Computed values

r2SCAN run on LaAu4In (F-43m) finished: ⟨q_Bader⟩(La) = 1.66 e, ⟨q_Bader⟩(Au) = -0.47 e, ⟨q_Bader⟩(In) = 0.22 e
r2SCAN run on Y4Ir7Sn6 (Im-3m) finished: ⟨q_Bader⟩(Y) = 1.78 e, ⟨q_Bader⟩(Ir) = -1.22 e, ⟨q_Bader⟩(Sn) = 0.23 e
r2SCAN run on SrGa3Al9O19 (P6_3/mmc) finished: ⟨q_Bader⟩(Sr) = 1.64 e, ⟨q_Bader⟩(Ga) = 1.95 e, ⟨q_Bader⟩(Al) = 2.59 e, ⟨q_Bader⟩(O) = -1.62 e
r2SCAN run on ordered YTaGe0.5Si0.5 (P4mm) finished: ⟨q_Bader⟩(Y) = 1.51 e, ⟨q_Bader⟩(Ta) = 0.40 e, ⟨q_Bader⟩(Ge) = -1.89 e, ⟨q_Bader⟩(Si) = -1.92 e
r2SCAN run on HfTiNiRh (F-43m) finished: ⟨q_Bader⟩(Hf) = 1.54 e, ⟨q_Bader⟩(Ti) = 1.38 e, ⟨q_Bader⟩(Ni) = -1.08 e, ⟨q_Bader⟩(Rh) = -1.85 e
r2SCAN run on K3PaV2O8 (C2/m) finished: ⟨q_Bader⟩(K) = 0.86 e, ⟨q_Bader⟩(Pa) = 2.93 e, ⟨q_Bader⟩(V) = 2.07 e, ⟨q_Bader⟩(O) = -1.21 e
r2SCAN run on BaPtNpO6 (P312) finished: ⟨q_Bader⟩(Ba) = 1.70 e, ⟨q_Bader⟩(Pt) = 1.61 e, ⟨q_Bader⟩(Np) = 2.76 e, ⟨q_Bader⟩(O) = -1.01 e
r2SCAN run on HoHS (P-6m2) finished: ⟨q_Bader⟩(Ho) = 1.89 e, ⟨q_Bader⟩(H) = -0.60 e, ⟨q_Bader⟩(S) = -1.29 e
r²SCAN+U+rVV10 run on Tl2Cu2MnBr6 (C2/m) finished: ⟨q_Bader⟩(Tl) = 0.71 e, ⟨q_Bader⟩(Cu) = 0.50 e, ⟨q_Bader⟩(Mn) = 1.35 e, ⟨q_Bader⟩(Br) = -0.63 e
r2SCAN run on Mg4Al3 (P6_3/m) finished: ⟨q_Bader⟩(Mg) = 1.33 e, ⟨q_Bader⟩(Al) = -1.77 e
r2SCAN run on MoRu6Al5 (Immm) finished: ⟨q_Bader⟩(Mo) = 0.90 e, ⟨q_Bader⟩(Ru) = -1.85 e, ⟨q_Bader⟩(Al) = 2.04 e
r2SCAN run on RhZn (Pm-3m) finished: ⟨q_Bader⟩(Rh) = -0.47 e, ⟨q_Bader⟩(Zn) = 0.47 e
r²SCAN+rVV10 run on Y5SiSe5 (C2/m) finished: ⟨q_Bader⟩(Y) = 1.83 e, ⟨q_Bader⟩(Si) = -2.13 e, ⟨q_Bader⟩(Se) = -1.40 e
r2SCAN run on Ba2CaGa3Sn4 (P-4m2) finished: ⟨q_Bader⟩(Ba) = 1.25 e, ⟨q_Bader⟩(Ca) = 1.32 e, ⟨q_Bader⟩(Ga) = -0.33 e, ⟨q_Bader⟩(Sn) = -0.71 e
r2SCAN run on Pd3Sb (Pmmn) finished: ⟨q_Bader⟩(Pd) = -0.19 e, ⟨q_Bader⟩(Sb) = 0.58 e
r²SCAN+rVV10 run on KBeVTe3 (P2_1/m) finished: ⟨q_Bader⟩(K) = 0.80 e, ⟨q_Bader⟩(Be) = 1.55 e, ⟨q_Bader⟩(V) = 1.18 e, ⟨q_Bader⟩(Te) = -1.18 e
r2SCAN run on La3HfP4 (Cmmm) finished: ⟨q_Bader⟩(La) = 1.63 e, ⟨q_Bader⟩(Hf) = 1.93 e, ⟨q_Bader⟩(P) = -1.71 e
r²SCAN+rVV10 run on MgSO3·6H2O (R3) finished: ⟨q_Bader⟩(Mg) = 1.78 e, ⟨q_Bader⟩(H) = 0.64 e, ⟨q_Bader⟩(S) = 2.60 e, ⟨q_Bader⟩(O) = -1.34 e
r2SCAN run on SrVHTeO6 (P2_1/c) finished: ⟨q_Bader⟩(Sr) = 1.69 e, ⟨q_Bader⟩(V) = 2.25 e, ⟨q_Bader⟩(H) = 0.64 e, ⟨q_Bader⟩(Te) = 2.44 e, ⟨q_Bader⟩(O) = -1.17 e
r²SCAN+rVV10 run on C3H6P2O3 (Pmn21) finished: ⟨q_Bader⟩(C) = -0.13 e, ⟨q_Bader⟩(H) = 0.08 e, ⟨q_Bader⟩(P) = 1.97 e, ⟨q_Bader⟩(O) = -1.34 e
r2SCAN run on YAgAl4Ge2 (R-3m) finished: ⟨q_Bader⟩(Y) = 1.68 e, ⟨q_Bader⟩(Ag) = -3.36 e, ⟨q_Bader⟩(Al) = 1.65 e, ⟨q_Bader⟩(Ge) = -2.46 e
r2SCAN run on La11Co4Ge6 (C2/m) finished: ⟨q_Bader⟩(La) = 1.24 e, ⟨q_Bader⟩(Co) = -0.79 e, ⟨q_Bader⟩(Ge) = -1.74 e
r2SCAN run on La5Ni6 (Cmmm) finished: ⟨q_Bader⟩(La) = 1.18 e, ⟨q_Bader⟩(Ni) = -0.99 e
r2SCAN run on La8MgAl7O24 (Pm-3m) finished: ⟨q_Bader⟩(La) = 2.16 e, ⟨q_Bader⟩(Mg) = 1.75 e, ⟨q_Bader⟩(Al) = 2.59 e, ⟨q_Bader⟩(O) = -1.55 e
r2SCAN run on SrMgAu4Sn2 (R-3m) finished: ⟨q_Bader⟩(Sr) = 1.45 e, ⟨q_Bader⟩(Mg) = 1.64 e, ⟨q_Bader⟩(Au) = -1.00 e, ⟨q_Bader⟩(Sn) = 0.45 e
r2SCAN run on La3Rh2Ga3 (P-62m) finished: ⟨q_Bader⟩(La) = 1.43 e, ⟨q_Bader⟩(Rh) = -1.27 e, ⟨q_Bader⟩(Ga) = -0.59 e
r2SCAN run on Ca3Pt6SiB2 (R-3m) finished: ⟨q_Bader⟩(Ca) = 1.40 e, ⟨q_Bader⟩(Pt) = -0.84 e, ⟨q_Bader⟩(Si) = 0.18 e, ⟨q_Bader⟩(B) = 0.31 e
r2SCAN run on CsOsO4 (I4_1/a) finished: ⟨q_Bader⟩(Cs) = 0.93 e, ⟨q_Bader⟩(Os) = 2.59 e, ⟨q_Bader⟩(O) = -0.88 e
r²SCAN+U run on Sr2CrMoO6 (C2/m) finished: ⟨q_Bader⟩(Sr) = 1.63 e, ⟨q_Bader⟩(Cr) = 1.91 e, ⟨q_Bader⟩(Mo) = 2.61 e, ⟨q_Bader⟩(O) = -1.30 e
r2SCAN run on La2Rh2Sn (P4/mbm) finished: ⟨q_Bader⟩(La) = 1.37 e, ⟨q_Bader⟩(Rh) = -1.13 e, ⟨q_Bader⟩(Sn) = -0.47 e
r2SCAN run on ordered Sr0.5Ca1.5Au (Pmc2_1) finished: ⟨q_Bader⟩(Sr) = 1.25 e, ⟨q_Bader⟩(Ca) = 1.26 e, ⟨q_Bader⟩(Au) = -2.52 e
r2SCAN run on TiTa2Si6 (C222) finished: ⟨q_Bader⟩(Ti) = 1.28 e, ⟨q_Bader⟩(Ta) = 0.93 e, ⟨q_Bader⟩(Si) = -0.52 e